Calculated properties

Q: What does HSE06+D3(BJ) give for monoclinic Hf2GeS4Se2 [Cm]?
A: The bulk modulus is 39 GPa.

Task: estimate the DFT-PBEsol result for KTaF6 [R-3m].
Answer: bulk modulus 15 GPa

Task: estimate the DFT-PBEsol result for orthorhombic SnBi3 [Pmm2].
Answer: bulk modulus 44 GPa

Q: What does SevenNet-0 (machine-learned potential) give for tetragonal K2Cd2F4BrCl [I4mm]?
A: The bulk modulus is 24 GPa.

Q: What does DFT (LDA) give for rhombohedral RbCs4AuP2 [R-3m]?
A: The bulk modulus is 23 GPa.

Q: What does MACE-MPA-0 (machine-learned potential) give for cubic LiHfPtGa [F-43m]?
A: The bulk modulus is 166 GPa.

Task: estimate the MACE-MPA-0 (machine-learned potential) result for orthorhombic Al3Rh3NiPd2Zn3 [Imm2] (remark: doubtful: the cell is unstable against strain in DFT).
Answer: bulk modulus 166 GPa

Task: estimate the BLYP result for tetragonal LaScAg2F8 [I4/mmm].
Answer: bulk modulus 84 GPa

Q: What does PET-MAD-S 1.6 (machine-learned potential) give for hexagonal SrAuP [P-6m2]?
A: The bulk modulus is 64 GPa.

Q: What does DFT-HSE06 give for K2CdFCl3 [Immm]?
A: The bulk modulus is 27 GPa.

Task: estimate the DFT-PBEsol result for tetragonal NbAuAl [I4mm].
Answer: bulk modulus 170 GPa

Task: estimate the DFT-PBEsol result for cubic YAg4In [F-43m].
Answer: bulk modulus 100 GPa

Task: estimate the PET-OMat-S (machine-learned potential) result for rhombohedral CrMoSi3C5 [R3m].
Answer: bulk modulus 188 GPa

Task: estimate the DFT-PBEsol result for BaSr2CaPd [P4/mmm].
Answer: bulk modulus 22 GPa

Task: estimate the PET-OMat-S (machine-learned potential) result for hexagonal Ni6InSb [P-6m2].
Answer: bulk modulus 157 GPa

Q: What does DFT-PBEsol give for rhombohedral Hf2V3Pt [R-3m]?
A: The bulk modulus is 192 GPa.

Task: estimate the PET-OMat-S (machine-learned potential) result for Sc5Co4Fe [P4/mmm].
Answer: bulk modulus 114 GPa

Q: What does DFT-PBEsol give for tetragonal Pt2CuAl [I4/mmm]?
A: The bulk modulus is 221 GPa.

Task: estimate the DFT (LDA) result for tetragonal MoNi [P4/mmm].
Answer: bulk modulus 278 GPa

Task: estimate the rev-vdW-DF2 result for Mg2SeCl2 [P-3m1].
Answer: bulk modulus 30 GPa

Q: What does PET-OMat-S (machine-learned potential) give for orthorhombic PtAu2Cu [Cmmm]?
A: The bulk modulus is 162 GPa.

Task: estimate the DFT-PBEsol result for PtPdSi [F-43m].
Answer: bulk modulus 207 GPa

Q: What does SevenNet-0 (machine-learned potential) give for tetragonal CuCd2InS4 [I-42m]?
A: The bulk modulus is 53 GPa.

Task: estimate the DFT-r2SCAN result for orthorhombic NbSi4C5 [Imm2].
Answer: bulk modulus 215 GPa

Q: What does DFT (LDA) give for SnGe3S2Se2 [R3m]?
A: The bulk modulus is 53 GPa.

Task: estimate the DFT-PBEsol result for orthorhombic CsKPdCl4 [Pmmm].
Answer: bulk modulus 13 GPa

Q: What does DFT-r2SCAN give for monoclinic Ga2AlP2Sb [Cm]?
A: The bulk modulus is 75 GPa.

Task: estimate the DFT-PBEsol result for tetragonal CaCu2GeSi [I4mm].
Answer: bulk modulus 96 GPa

Task: estimate the DFT-PBEsol result for Sc2O2Se [P-3m1].
Answer: bulk modulus 137 GPa

Q: What does DFT-PBEsol give for rhombohedral Ag2ScInBr6 [R3]?
A: The bulk modulus is 30 GPa.

Task: estimate the DFT-PBEsol result for orthorhombic Ca2NiCu [Amm2].
Answer: bulk modulus 44 GPa

Task: estimate the DFT-PBEsol result for tetragonal AgGa3As2Se2 [P-4m2].
Answer: bulk modulus 64 GPa